Calculated properties

r²SCAN+rVV10 run on C14H14S2 (P21/c) finished: electric field gradient Vzz at S = -23.0 ×10²¹ V/m², sulfur electric field gradient (EFG) asymmetry parameter = 0.77, abs(CQ) for S = 38.6 MHz, S NQR frequency ν_NQR (highest line) = 21.1 MHz
DFT (r2SCAN) run on SrLaMnN4 (P21/m) finished: atomic volume = 15.7 Å³ per atom
DFT (r2SCAN) run on melilite-type Nd2Be2SiO7 finished: ΔE(VB1–VB2) = 0.00 eV
DFT (r2SCAN) run on CaPt5Sn2 (Immm) finished: volume-specific absorption cross-section σ_abs/V of a small sphere in H₂O (400–700 nm) = 18 μm²/μm³, volume-specific absorption cross-section σ_abs/V of a small sphere in H₂O (700–1350 nm) = 5.0 μm²/μm³
DFT (r2SCAN) run on Sr3Ir2Ge2 (Pbcm) finished: 5d-projected electron count per Ir site in the occupied bands = 8.4, iridium 5d band centre (filled states only, Fermi level at zero) = -2.27 eV, 4s-projected electron count per Ge site in the occupied bands = 1.6, germanium 4s band centre (filled states only, Fermi level at zero) = -8.71 eV, 4p-projected electron count per Ge site in the occupied bands = 3.4, germanium 4p band centre (filled states only, Fermi level at zero) = -2.61 eV
DFT (r2SCAN) run on CaCoPt2Si2 (Cmmm) finished: imaginary part of the interband dielectric function at 0.5 eV = 30, imaginary part of the interband dielectric function at 0.75 eV = 25, imaginary part of the interband dielectric function at 1 eV = 17, imaginary part of the interband dielectric function at 1.25 eV = 15, imaginary part of the interband dielectric function at 1.5 eV = 16, imaginary part of the interband dielectric function at 2 eV = 13
DFT (r2SCAN) run on Hf3Pt2Al4 (C2/m) finished: worst-axis resistivity scaling figure of merit ρ0 × λ = 25.7 ×10⁻¹⁶ Ω m²
hybrid DFT (HSE06) run on PbNiF6 (R-3) finished: largest absolute integrated magnetization in any Ni atomic sphere = 1.76 μ_B
DFT (r2SCAN) run on V2AuGa (P4/nmm) finished: L* value = 78, redness (a*) = -1, CIELAB b* = -2, chroma in the CIE L*a*b* colour space = 2
DFT (r2SCAN) run on CuAu8Sn2 (Immm) finished: average interband ε₂ between 800 and 2500 nm = 54
DFT (r2SCAN) run on PbBiO2At (I4mm) finished: ΔE(VB1–VB2) = 0.50 eV
DFT (r2SCAN) run on Ag5PS4Cl2 (Amm2) finished: hole effective mass along the b axis = 0.66 mₑ, effective hole mass along the crystallographic c axis = 2.6 mₑ, a-axis hole effective mass = 5.0 mₑ
hybrid DFT (HSE06) run on Tl2CuUBr8 (P2/m) finished: calculated direct band gap = 1.33 eV
r²SCAN+U run on RbCoAsF6 (P1) finished: 4p-projected electron count per As site in the occupied bands = 1.3, centre of gravity of the occupied As 4p states with respect to the top of the valence band = -5.46 eV, 2p-projected electron count per F site in the occupied bands = 5.6, centre of gravity of the occupied F 2p states with respect to the top of the valence band = -4.08 eV
DFT (r2SCAN) run on RbNa2BN2 (I4/mmm) finished: E_f = -0.65 eV per atom
DFT (r2SCAN) run on NaAgInF6 (P42nm) finished: dNN(In–F) = 2.05 Å, dNN(Ag–F) = 2.11 Å, dNN(Na–F) = 2.17 Å